Within rev-vdW-DF2, an ordered monolayer of the amine C10H6F17N (R-NH2 → RNH2*, R = 1H,1H,2H,2H-perfluorodecyl) on bare Cu(111) (remark: this kind of calculation missed its lab check) is found to have a grafting density giving the lowest per-molecule energy (of 2.6, 3.04 and 3.64) of 3.04 molecules/nm².
Within rev-vdW-DF2, an ordered monolayer of the carboxylic acid C12H24O3 (R-COOH → RCOO* + ½ H2, R = 11-hydroxyundecyl) on clean Mo(110) (remark: this kind of calculation missed its lab check; at one density or more, a carboxylate has bent over, and binds through its carbon too) is found to have a grafting density giving the lowest per-molecule energy (of 3.58, 4.09 and 4.77) of 3.58 molecules/nm².
An ordered monolayer of the thiol C10H5F17S (R-SH → RS* + H*, R = 1H,1H,2H,2H-perfluorodecyl, H* on a surface anion) on bare wurtzite ZnO(10-10) was studied in r2SCAN+rVV10 on rev-vdW-DF2 geometries (remark: this kind of calculation missed its lab check), where its grafting density giving the lowest per-molecule energy (of 1.99, 2.39 and 2.98) equals 2.39 molecules/nm².
Within BEEF-vdW on rev-vdW-DF2 geometries, an ordered monolayer of the phosphonic acid C4H11O3P (R-PO(OH)2 → RPO3H* + ½ H2, R = butyl) on clean Ru(0001) (remark: this kind of calculation missed its lab check) is found to have a grafting density giving the lowest per-molecule energy (of 3.17, 3.97 and 4.54) of 3.97 molecules/nm².
Within BEEF-vdW on rev-vdW-DF2 geometries, an ordered monolayer of the silanetriol C12H12O3Si (O-H* + R-Si(OH)3 → O-Si(OH)2R* + H2O, R = biphenyl-4-yl) on α-cristobalite SiO₂(101) surface with 4.9 single silanol groups per nm² (remark: this kind of calculation missed its lab check; the silanes aren't cross-linked; at one density or more, includes a rearrangement of the surface) is found to have a most favorable packing density by energy per molecule (2.45 or 4.9) of 2.45 molecules/nm².
Within r2SCAN+rVV10 on rev-vdW-DF2 geometries, an ordered monolayer of the phosphonic acid C12H11O3P (R-PO(OH)2 → RPO3H* + H*, R = biphenyl-4-yl, H* on a surface anion) on bare monoclinic HfO2(-111) (remark: this kind of calculation missed its lab check; at one density or more, a proton has passed between the heads, so the equation gives their average form) is found to have a most favorable packing density by energy per molecule (2.29 or 4.58) of 2.29 molecules/nm².
An ordered monolayer of the carboxylic acid C5H10O2 (R-COOH → RCOO* + ½ H2, R = butyl) on clean Ag(111) was studied in r2SCAN+rVV10 on rev-vdW-DF2 geometries (remark: this kind of calculation missed its lab check), where its grafting density giving the lowest per-molecule energy (of 3.97, 4.63 and 5.56) equals 5.56 molecules/nm².
Within BEEF-vdW on rev-vdW-DF2 geometries, an ordered monolayer of the thiol C2H6S (R-SH → RS* + ½ H2, R = ethyl) on bare Co(0001) (remark: this kind of calculation missed its lab check) is found to have a grafting density giving the lowest per-molecule energy (of 3.81, 4.76 and 5.44) of 3.81 molecules/nm².
Within optB88-vdW on rev-vdW-DF2 geometries, an ordered monolayer of the phosphonic acid C12H27O3P (R-PO(OH)2 → RPO3H* + ½ H2, R = dodecyl) on clean Ta(110) (remark: this kind of calculation missed its lab check) is found to have a grafting density giving the lowest per-molecule energy (of 3.72, 4.35 and 5.21) of 4.35 molecules/nm².
An ordered monolayer of the amine C6H7N (R-NH2 → RNH2*, R = phenyl) on TiO₂(101) (anatase, clean surface) was studied in optB88-vdW on rev-vdW-DF2 geometries (remark: this kind of calculation missed its lab check), where its grafting density giving the lowest per-molecule energy (of 2.58, 3.45 and 5.17) equals 2.58 molecules/nm².
Within BEEF-vdW on rev-vdW-DF2 geometries, an ordered monolayer of the carboxylic acid C13H26O2 (R-COOH → RCOO* + H*, R = dodecyl, H* on a surface anion) on pristine (0001) face of the α polymorph of Al₂O₃ (remark: this kind of calculation missed its lab check) is found to have a grafting density giving the lowest per-molecule energy (of 2.56, 3.41 and 5.11) of 3.41 molecules/nm².
An ordered monolayer of the sulfonic acid C4H10O3S (R-SO3H → RSO3* + H*, R = butyl, H* on a surface anion) on unmodified WO₃(001) in the monoclinic phase was studied in optB88-vdW on rev-vdW-DF2 geometries (remark: this kind of calculation missed its lab check; at one density or more, protons moved, so the layer isn't quite the equation's product), where its most favorable packing density by energy per molecule (1.84 or 3.69) equals 1.84 molecules/nm².
An ordered monolayer of the carboxylic acid C9H18O2 (R-COOH → RCOO* + H*, R = octyl, H* on a surface anion) on bare monoclinic ZrO2(-111) was studied in BEEF-vdW on rev-vdW-DF2 geometries (remark: this kind of calculation missed its lab check), where its most favorable packing density by energy per molecule (2.25 or 4.51) equals 2.25 molecules/nm².
Within r2SCAN+rVV10 on rev-vdW-DF2 geometries, an ordered monolayer of the thiol C12H26S (R-SH → RS* + ½ H2, R = dodecyl) on clean Pt(111) (remark: this kind of calculation missed its lab check) is found to have a grafting density giving the lowest per-molecule energy (of 3.75, 4.28 and 5) of 3.75 molecules/nm².
Within BEEF-vdW on rev-vdW-DF2 geometries, an ordered monolayer of the thiol C12H10S (R-SH → RS* + H*, R = biphenyl-4-yl, H* on a surface anion) on clean (111) facet of Cu₂O (remark: this kind of calculation missed its lab check; a non-stoichiometric surface may be more stable; at one density or more, the molecules pull a cation off the surface, and may etch it; at one density or more, includes a rearrangement of the surface) is found to have a most favorable packing density by energy per molecule (3.23 or 4.84) of 3.23 molecules/nm².
Within BEEF-vdW on rev-vdW-DF2 geometries, an ordered monolayer of the sulfonic acid C12H26O3S (R-SO3H → RSO3* + ½ H2, R = dodecyl) on bare W(110) (remark: this kind of calculation missed its lab check) is found to have a grafting density giving the lowest per-molecule energy (of 3.54, 4.04 and 4.72) of 4.04 molecules/nm².
Within r2SCAN+rVV10 on rev-vdW-DF2 geometries, an ordered monolayer of the alkene C12H7F17 (Si-H* + R-CH=CH2 → Si-CH2CH2R*, R = 1H,1H,2H,2H-perfluorodecyl) on H–Si(100)-2×1 (two H per dimer, one on each Si) (remark: this kind of calculation missed its lab check) is found to have a most favorable packing density by energy per molecule (2.26 or 3.38) of 3.38 molecules/nm².
Within rev-vdW-DF2, an ordered monolayer of the phosphonic acid C10H6F17O3P (R-PO(OH)2 → RPO3* + H2, R = 1H,1H,2H,2H-perfluorodecyl) on bare TiN(100) (remark: this kind of calculation missed its lab check) is found to have a grafting density giving the lowest per-molecule energy (of 2.8, 3.2 and 3.74) of 2.80 molecules/nm².
An ordered monolayer of the thiol C11H24S (R-SH → RS* + ½ H2, R = undecyl) on clean Au(111) was studied in rev-vdW-DF2 (remark: this kind of calculation missed its lab check; without the metal adatoms that real thiolates bind; without the herringbone reconstruction), where its grafting density giving the lowest per-molecule energy (of 3.92, 4.58 and 5.49) equals 4.58 molecules/nm².